- C-type (bixbyite) In₂O₃(111) without adsorbates, Cl atom (in ClF; bonded to F, and to O of the surface) of reacted ClF3 (split into ClF2 (on In and O) and F (on In)), 0.56 nm⁻² coverage: PBEsol ΔSCF on r2SCAN+rVV10 geometries (remark: its lab check passed, but had no case like this; other products may be lower; less sure, as electrons probably drifted into a level that the hole pulls down) Cl 2p3/2 BE (vs. E_vac of the adsorbate-free surface, one-point calibration to experiment) 208.89 eV